{"formula": "bare Cu(100) slab", "case": "C atom (in C2H6N; bonded to 3 H and N; one of 2 alike) of the adsorbed product of the step Ti(NMe2)4 → Ti(NMe2)3* + NMe2*, areal coverage of 0.99 per square nanometer", "xc": "PBEsol ΔSCF on r²SCAN+rVV10 geometries", "remark": "not checked against measurements; the product may have lower forms", "core-level C 1s binding-energy shift (relative to C bonded to 3 H and N in gaseous Ti(NMe2)4, a mean over 8 such atoms, after adding the adsorbate-free surface's work function) [eV]": -0.96}
{"formula": "Mo3Si", "sg": "Pm-3n", "case": "silver incorporated on the molybdenum sublattice (AgMo), Δμi ≤ 0 and vacancy E_f ≥ 0 as the only bounds on the rich limits, no limits from other compounds", "xc": "r²SCAN", "remark": "not checked against measurements", "Ag impurity formation energy in the Mo-rich limit, referenced to bulk Ag [eV]": 3.19, "Ag impurity formation energy in the Si-rich limit, referenced to bulk Ag [eV]": 2.75}
{"formula": "CO dissociation to C* + O* on Al/Co-terminated CoAl(110) at 6.6 CO nm⁻² precoverage", "case": "in-plane cell area 0.91 nm²", "xc": "RPBE//rev-vdW-DF2", "remark": "not checked against measurements; the layer rearranges into a higher form than its reference, and a lower one may exist", "reaction energy with each species adsorbed separately [eV]": 0.36}
{"formula": "amorphous multicomponent oxide with In, Ga and Zn cations in a mole ratio of 5:1:6", "case": "Zn atom (bonded to 4 O; 3.20 Å from the defect) at interstitial H (charge +1; as a hydroxyl; nearest metals Zn at 2.4 Å, Ga at 2.6 Å, Zn at 2.6 Å, Zn at 2.7 Å and In at 2.8 Å)", "xc": "r²SCAN", "remark": "such values missed their lab check; a learned potential made the glass", "C_Q (e²qQ/h) of ⁶⁷Zn [MHz]": 12.5, "asymmetry ηQ of the quadrupole coupling tensor": 0.83}
{"formula": "a shorted capacitor of polar (Pca21) Hf0.5Zr0.5O2 (111) between Pt(111) electrodes", "case": "6 cation planes thick, ordered alloy, fcc Pt strained to fit the film, abrupt single-domain model, polarization counted from cubic fluorite, with 1/2 N added for each outermost cation at its top interface, polarized away from the top interface", "xc": "r²SCAN+rVV10", "remark": "not checked against measurements; an electrode reconstructed", "normal component of the zero-field polarization for the geometry of the film's central layers, measured from centrosymmetric cubic fluorite [μC cm⁻²]": 26.2, "mid-film electric displacement [μC cm⁻²]": 24.9, "through-thickness strain in the middle of the film relative to bulk strained to the same in-plane lattice [%]": 0.1}
{"formula": "H3PO4-promoted aqueous hydrolysis of the Si-Si bond of SiH2F-SiH3 (Si cluster model)", "case": "explicit solvation by 3 further H2O, 1 mol dm⁻³ etchant, by an associative mechanism", "xc": "r²SCAN-D4/SMD//B3LYP-D4", "remark": "this method missed its lab check; the vibrations don't confirm a saddle", "ΔG‡(25 °C, largest rise from reactants or any earlier minimum) [kJ/mol]": 97.4, "log10 of the per-bond transition state theory rate in s⁻¹ at 25 °C in 1 M etchant": -4.3}
{"formula": "a-InGaZnO4 (6.9 OH/nm²)", "case": "band of the Si-H stretch of SiH2 bonded to two O (the lower in wavenumber of 2 such; one mode per cell) at the reacting site after the step O-H* + O-SiH3* → (O)2SiH2* + H2 (earlier: SiH3(NiPr2) binds at O-H and loses NiPr2 as HNiPr2), in-plane cell area of 1.2 nm²", "xc": "r²SCAN+rVV10", "remark": "such values missed their lab check in r2SCAN+rVV10; one small patch, and a learned potential made the glass; the product may have lower forms", "harm. freq. [cm-1]": 2112, "anharmonic wavenumber estimated from a Morse potential [cm-1]": 2030, "harmonic frequency with H replaced by D [cm-1]": 1518}
{"formula": "bare, unpassivated (10-10) AlN", "case": "surface Al atom (bonded to 3 N, and to Cl of the adsorbate; level with the adsorbate-free surface's top heavy atom; Al-N 1.84 to 1.95 Å, Al-adsorbate Cl 2.20 Å; one of 2 alike) beside intact adsorbed TaCl5, areal coverage of 1.08 per square nanometer", "xc": "r²SCAN ΔSCF on r²SCAN+rVV10 geometries", "remark": "its lab check passed, but had no case like this; partly dissociated, with a bond stretched by over 18%; at best metastable, as a reacted form is lower", "Al 2p3/2 chemical shift referenced to the substrate's own Al 2p3/2 line [eV]": 1.15, "Al 2p3/2 BE shift from the substrate line (initial-state part only) [eV]": 1.12, "core-hole screening contribution to the Al 2p3/2 BE shift relative to the substrate signal [eV]": 0.03}
{"formula": "Pca2₁ HfO2 with 6.25% Gd on cation sites, compensated by vacancies on 1.56% of O sites", "case": "uniform cation-plane-crossing switching path through Pbcm (oxygen crosses), (001) film, ε_biax = -2%, one quasirandom Hf30Gd2O63 cell", "xc": "r²SCAN", "remark": "not checked against measurements", "activation barrier for ferroelectric switching [meV per formula unit]": 152.8, "energy difference between the reversed and initial states at fixed dopant positions [meV per formula unit]": 3.3, "spontaneous polarisation along c, taken as half the switched charge [μC cm⁻²]": 67.1}
{"formula": "monoclinic-phase HfO2(-111) without adsorbates", "case": "one impact of a neutral 25 eV Xe atom, incidence along the surface normal, impact parameter 0.80 Å with respect to O at 1.2 Å depth and 1.59 Å with respect to Hf at 1.2 Å depth, surface temperature 0 K, depth counted downward from the top host atom", "xc": "r²SCAN molecular dynamics", "remark": "one trajectory, not a mean", "kinetic energy of the target slab 343.6 fs into the simulation [eV]": 9.47, "kinetic energy of the target slab 385.6 fs into the simulation [eV]": 6.98}
{"formula": "amorphous ternary oxide containing gallium and zinc in a mole ratio of 1 to 5", "case": "Ga atom (with a share of the trapped electrons; neighbours O at 1.89, 1.91 and 1.92 Å; nearest metal Zn at 2.68 Å; 1.46 Å from the defect) at an O vacancy (charge 0; the missing O was bonded to 1 Ga and 2 Zn; nearest metals Ga at 1.5 Å, Zn at 1.5 Å, Zn at 1.8 Å, Ga at 3.1 Å and Zn at 3.2 Å)", "xc": "r²SCAN ΔSCF", "remark": "not checked against measurements; a learned potential made the glass", "gallium 2p core-level binding energy minus its mean value in the film without defects [eV]": -0.12}
{"formula": "monoclinic ZrO2", "sg": "P21/c", "case": "complex formed by tantalum incorporated on the zirconium sublattice and carbon incorporated on the oxygen sublattice (TaZr–CO), charge 0, spin 1/2, on the O site with 4 Zr at a mean 2.21 Å, about C1 symmetry, nucleus: O with 3 Zr at 2.05 to 2.18 Å, 2.95 Å from the atom with the most spin", "xc": "PBEsol on HSE06 geometries", "remark": "this charge is never the stable one", "¹⁷O isotropic hyperfine coupling constant [MHz]": -5.34, "uniaxial hyperfine constant b of the oxygen-17 nucleus (A∥ = a + 2b) [MHz]": -3.85, "¹⁷O quadrupole coupling constant [MHz]": -0.55, "site spin magnetisation (Voronoi-cell integration) [electrons]": 0.028}
{"formula": "the reaction SiH3N(CH3)2* → N(CH3)2* + SiH3* on Si-terminated CoSi2(111) precovered with 2.7 Me-amd per nm²", "case": "1.49 nm² cell, Me-amd: N,N'-dimethylacetamidinate", "xc": "harmonic transition-state theory on rev-vdW-DF2", "remark": "this method missed its lab check on clean surfaces' barriers; an adsorbed state may be short-lived; the layer has a lower arrangement that the search missed; the layer rearranges into a higher form than its reference, and a lower one may exist; only an estimate, as no saddle converged; may be too fast, as any rise to the separated fragments isn't counted", "log10 k_fwd (s⁻¹) at 200 °C": -1.4, "log10 k_fwd (s⁻¹) at 300 °C": 0.6, "log10 k_fwd (s⁻¹) at 400 °C": 2.0}
{"formula": "Al0.67Sc0.33N in the NaCl (B1) structure containing 4.17% magnesium and 4.17% silicon on the metal sites", "case": "cell and ions relaxed to zero stress, single Al28Sc16Si2Mg2N48 SQS cell", "xc": "LDA", "remark": "the same calculation in r2SCAN+rVV10 missed its lab check", "relative energy (wurtzite phase = 0) [meV per formula unit]": 13.0}
{"formula": "h-BN", "sg": "P63/mmc", "case": "complex formed by magnesium incorporated on the boron sublattice and a boron antisite on the nitrogen site (MgB–BN), at the measured lattice, charge +1, atom: N with 3 B at 1.47 to 1.48 Å and 1 Mg at 2.26 Å, 2.3 Å from the defect", "xc": "r²SCAN ΔSCF", "remark": "such values missed their lab check", "EB(N 1s) − EB(N 1s, perfect crystal) [eV]": 1.62, "N 1s BE shift due to initial-state effects, relative to the perfect lattice [eV]": 1.75, "final-state contribution to the N 1s core-level shift relative to the perfect crystal [eV]": -0.13}
{"formula": "O vacancy with added S near the interface of orthorhombic Hf0.5Zr0.5O2(100) on amorphous SiO2", "case": "orthorhombic Hf0.5Zr0.5O2 side, distance to interface 1 = 0.7 Å", "xc": "HISS", "remark": "one site in one model; the same calculation in HSE06 missed its lab check", "thermodynamic transition level (+2/0) with respect to the valence band maximum of orthorhombic Hf0.5Zr0.5O2 [eV]": 3.17}